First-principles data

We ran r²SCAN on a (111)-oriented TcZr surface [Pm-3m] and found that its surface energy is 2.5 J/m2. When the (11-1) surface of Ti6Ru6OsAl [C2/m] is calculated with r²SCAN, the surface energy is 3.1 J/m2. We ran r²SCAN on a (001)-oriented CaSrCs$_2$Br$_6$ surface [P2$_1$/c] and found that its surface energy is 0.2 J/m2. We ran r²SCAN on a (103)-oriented Pd$_2$Mo$_3$ surface [I4/mmm] and found that its surface energy is 2.3 J/m2. When the (11-3) surface of Hf2V2Si3 [P21/c] is calculated with r²SCAN, the surface energy is 2.5 J/m2. When a (10-10)-oriented Bi$_4$CaSi$_3$O$_{13}$ surface [P6$_3$] is calculated with r²SCAN (remark: perhaps lowered by a distortion), the surface energy is 1.1 J/m2. We ran r²SCAN on a (001)-oriented MnTbSi surface [P4/nmm] and found that its surface energy is 1.0 J/m2. We ran r²SCAN on a (331)-oriented ZnNi$_2$Si surface [Fm-3m] (no spin) and found that its surface energy is 1.6 J/m2. We ran r²SCAN on a (110)-oriented MoBa$_2$O$_3$F$_4$ surface [Cc] and found that its surface energy is 0.4 J/m2. When a (102)-oriented AlZr$_2$Si$_3$ surface [Amm2] is calculated with r²SCAN, the surface energy is 1.7 J/m2. We ran r²SCAN on a (331)-oriented FeTaGe surface [F-43m] and found that its surface energy is 2.3 J/m2. When a (112)-oriented RhTiSi surface [Pnma] is calculated with r²SCAN, the surface energy is 2.1 J/m2. When a (211)-oriented TiZr$_3$O surface [Pm-3m] is calculated with r2SCAN+rVV10, the surface energy is 2.2 J/m2. When the (111) surface of Lu2Sn2O7 [Fd-3m] is calculated with r²SCAN, the surface energy is 1.3 J/m2. When a (20-1)-oriented RhY$_3$C$_4$ surface [C2/m] is calculated with r2SCAN+rVV10, the surface energy is 1.3 J/m2. When a (101)-oriented AlMgBaLiSiN$_4$ surface [P4$_2$] is calculated with r2SCAN+rVV10 (remark: may be polar), the surface energy is 1.5 J/m2. We ran r²SCAN on a (112)-oriented GaMnNi$_2$ surface [I4/mmm] and found that its surface energy is 1.7 J/m2. When the (2-1-15) surface of Cu2HfI6 [P-3] is calculated with r2SCAN+rVV10 (remark: perhaps lowered by a distortion), the surface energy is 0.1 J/m2. When a (021)-oriented Sn$_5$Al$_3$Ir$_8$Ta$_8$Li$_3$ surface [Cm] is calculated with r²SCAN (remark: may be polar), the surface energy is 2.3 J/m2. We ran r²SCAN on the (0001) surface of Mg9W12(OH)2S24Br16 [P3] (another cut) and found that its surface energy is 0.0 J/m2. We ran r²SCAN on the (211) surface of ZnAl7As8 [F-43m] and found that its surface energy is 1.0 J/m2. We ran r2SCAN+rVV10 on a (210)-oriented SrBaTe$_2$ surface [P4/mmm] and found that its surface energy is 0.5 J/m2. When a (100)-oriented AlRe$_4$WV$_2$ surface [I4/mmm] is calculated with r²SCAN, the surface energy is 3.3 J/m2. We ran r2SCAN+rVV10 on a (103)-oriented NaCsF$_2$ surface [Pnma] and found that its surface energy is 0.5 J/m2. When a (231)-oriented SnGe$_9$ surface [I-4] is calculated with r2SCAN+rVV10 (remark: may be polar), the surface energy is 1.2 J/m2. When a (111)-oriented Cu$_4$PdCa surface [F-43m] is calculated with r²SCAN, the surface energy is 1.3 J/m2. We ran r²SCAN on a (10-13)-oriented Ge$_4$Si$_4$B$_9$As$_8$N$_9$ surface [P3m1] (remark: perhaps lowered by a distortion) and found that its surface energy is 1.1 J/m2. We ran r²SCAN on a (001)-oriented Hf$_{12}$K$_5$N$_{18}$ surface [P2/m] and found that its surface energy is 0.7 J/m2. When a (100)-oriented B$_5$C$_2$N$_5$ surface [Cm] is calculated with r²SCAN, the surface energy is 0.1 J/m2. When a (10-10)-oriented Cu$_4$S$_3$ surface [P6$_3$/m] is calculated with r²SCAN, the surface energy is 0.4 J/m2. When a (130)-oriented Sc$_4$HfSiO$_{20}$As$_4$ surface [I4$_1$/a] is calculated with r²SCAN, the surface energy is 0.8 J/m2. When the (001) surface of TmCoGa5 [P4/mmm] (no spin) is calculated with r²SCAN, the surface energy is 1.2 J/m2.